{"formula": "Al5PtPdCa", "sg": "Imm2, #44", "xc": "r²SCAN", "Pt-site V_zz [×10²¹ V/m²]": 5.25, "asymmetry parameter of the electric field gradient at Pt": 0.63}
{"formula": "CoVSi", "sg": "Pnma, #62", "xc": "r²SCAN", "V-site V_zz [×10²¹ V/m²]": -3.05, "asymmetry parameter of the electric field gradient at V": 0.10, "size of the V NMR quadrupolar coupling C_Q [MHz]": 3.83, "highest-frequency V NQR line [MHz]": 0.820, "Co-site V_zz [×10²¹ V/m²]": 1.60, "asymmetry parameter of the electric field gradient at Co": 0.83}
{"formula": "AuPdK5O2", "sg": "P4/mmm, #123", "xc": "r2SCAN+rVV10", "Au-site V_zz [×10²¹ V/m²]": -0.40, "asymmetry parameter of the electric field gradient at Au": 0.00, "size of the Au NMR quadrupolar coupling C_Q [MHz]": 5.30, "highest-frequency Au NQR line [MHz]": 2.65}
{"formula": "OsK5O6", "sg": "C2/m, #12", "xc": "r²SCAN", "Os-site V_zz [×10²¹ V/m²]": 18.4, "asymmetry parameter of the electric field gradient at Os": 0.03, "size of the Os NMR quadrupolar coupling C_Q [MHz]": 383, "highest-frequency Os NQR line [MHz]": 191}
{"formula": "GaPtBa2", "sg": "P2_1/m, #11", "xc": "r²SCAN", "Pt-site V_zz [×10²¹ V/m²]": -24.4, "asymmetry parameter of the electric field gradient at Pt": 0.28}
{"formula": "Pt2La3Si4", "sg": "C2/m, #12", "xc": "r²SCAN", "Pt-site V_zz [×10²¹ V/m²]": 33.2, "asymmetry parameter of the electric field gradient at Pt": 0.02}
{"formula": "Mn2PtAl", "sg": "I-4m2", "xc": "r²SCAN", "Pt-site V_zz [×10²¹ V/m²]": 6.11, "asymmetry parameter of the electric field gradient at Pt": 0.64}
{"formula": "Zn2Au2LaBa", "sg": "P-3m1, #164", "xc": "r²SCAN", "Au-site V_zz [×10²¹ V/m²]": 28.9, "asymmetry parameter of the electric field gradient at Au": 0.00, "size of the Au NMR quadrupolar coupling C_Q [MHz]": 383, "highest-frequency Au NQR line [MHz]": 191}